DFT results

According to r²SCAN+D3(BJ), neutral Va(K) (12-fold site) in K3NbO8 (I-42m, #121) (24-atom cell) has a M_tot per cell of 1 μ_B and a highest spin moment of any atom of 0.093 μ_B.
At the DFT (LDA) level, neutral Va(Cl) (6-fold site) in Suzuki-type Li6VCl8 (30-atom cell) shows a M_tot per cell of 7 μ_B and a highest spin moment of any atom of 2.434 μ_B.
According to DFT-PBE, Cu(Zn) (site 7 of 7) in ordered Mg0.125Zn0.875O (Pm, #6) (7.14% Cu) has a M_tot per cell of 1 μ_B and a highest spin moment of any atom of 0.571 μ_B.
According to DFT-PBEsol, neutral Va(N) (next to 3 Si) in HfSi5N8 (I-4, #82) (28-atom cell) has a M_tot per cell of 1 μ_B and a highest spin moment of any atom of 0.171 μ_B.
At the hybrid DFT (HSE06) level, neutral Al(Sb) in cubic AlSb (32-atom cell) shows a M_tot per cell of 2 μ_B and a highest spin moment of any atom of 0.121 μ_B.
According to DFT (r2SCAN), neutral Va(Lu) in LuNbO4 (P2/c, #13) (24-atom cell) has a M_tot per cell of 3 μ_B and a highest spin moment of any atom of 0.451 μ_B.
According to DFT (LDA), neutral Va(Ge) in Li2Be2GeS (P4mm, #99) (24-atom cell) (remark: doubtful: the moment doesn't fit the electron count, so bands are partly filled on this k-mesh) has a M_tot per cell of 0.889 μ_B and a highest spin moment of any atom of 0.116 μ_B.
According to rev-vdW-DF2, Sb(S) in CdBe3SSe3 (R3m, #160) (1 in 4) (remark: doubtful) has a M_tot per cell of 0.940 μ_B.
At the DFT (r2SCAN) level, neutral Va(N) (next to 4 Al) in ScAl2N3 (P6_3mc, #186) (48-atom cell) (remark: doubtful) shows a M_tot per cell of 0.180 μ_B and a highest spin moment of any atom of 0.012 μ_B.
At the DFT-PBEsol level, neutral Va(Ge) (site 1 of 3) in ordered Ge1.5Si1.5N4 (Pm, #6) (28-atom cell) shows a M_tot per cell of 4 μ_B.
At the DFT-PBE level, Mn(Mg) in NiAs-type MgS (1 in 18) (remark: doubtful) shows a M_tot per cell of 5 μ_B and a highest spin moment of any atom of 4.315 μ_B.
At the DFT (LDA) level, a neutral K vacancy in KMgP (P4/nmm) (24-atom cell) (remark: doubtful) shows a M_tot per cell of 0.002 μ_B and a highest spin moment of any atom of 0.000 μ_B.
At the DFT-PBE level, neutral Va(Ba) in BaLaAlO4 (I4mm, #107) (35-atom cell) shows a M_tot per cell of 1.996 μ_B and a highest spin moment of any atom of 0.217 μ_B.
According to DFT-PBEsol, neutral Va(Te) (next to 5 Ge and 1 Sn) in SnGe3Se2Te2 (P1, #1) (32-atom cell) (remark: doubtful) has a M_tot per cell of 0.167 μ_B and a highest spin moment of any atom of 0.017 μ_B.
According to DFT (r2SCAN), As(Se) (next to 3 Zn) in a sheet of ZnBi2Se4 (25% As) (remark: doubtful) has a M_tot per cell of 0.113 μ_B and a highest spin moment of any atom of 0.024 μ_B.
According to DFT (LDA), a neutral Bi vacancy (site 1 of 2) in Bi2TiWO8 (C2) (24-atom cell) has a M_tot per cell of 1 μ_B and a highest spin moment of any atom of 0.294 μ_B.
At the SCAN level, N(O) in tetragonal ZrO2 (1 in 16) shows a M_tot per cell of 1 μ_B and a highest spin moment of any atom of 0.497 μ_B.
According to DFT-PBE, B(Ge) in phenacite-type Ge3N4 (1 in 12) (remark: doubtful: the moment doesn't fit the electron count, so bands are partly filled on this k-mesh) has a M_tot per cell of 0.853 μ_B and a highest spin moment of any atom of 0.180 μ_B.
At the r²SCAN+D3(BJ)-ATM level, N(O) (site 2 of 4) in Lu2TaNbO8 (P2, #3) (1 in 16) shows a M_tot per cell of 1 μ_B and a highest spin moment of any atom of 0.530 μ_B.
At the r²SCAN+D3(BJ) level, neutral Va(Al) (site 1 of 4) in Al4Te2SeS (P3m1, #156) (32-atom cell) (remark: doubtful: the moment doesn't fit the electron count, so bands are partly filled on this k-mesh) shows a M_tot per cell of 0.589 μ_B and a highest spin moment of any atom of 0.109 μ_B.
At the DFT-PBEsol level, neutral Va(Si) (site 4 of 4) in Ge2Si (P3m1, #156) (48-atom cell) (remark: doubtful) shows a M_tot per cell of 0.219 μ_B and a highest spin moment of any atom of 0.030 μ_B.
At the DFT (LDA) level, neutral Mg(Mn) in Mg3MnO4 (C2/m, #12) (32-atom cell) shows a M_tot per cell of 5 μ_B and a highest spin moment of any atom of 4.715 μ_B.
At the DFT (r2SCAN) level, a neutral Y vacancy (site 3 of 3) in Y3Sc4InN8 (Pm) (32-atom cell) (remark: doubtful: the moment doesn't fit the electron count, so bands are partly filled on this k-mesh) shows a M_tot per cell of 2.731 μ_B and a highest spin moment of any atom of 0.372 μ_B.
At the DFT (r2SCAN) level, a neutral Bi vacancy in Ga2BiSe4 (P4/nnc) (28-atom cell) shows a M_tot per cell of 1.003 μ_B and a highest spin moment of any atom of 0.117 μ_B.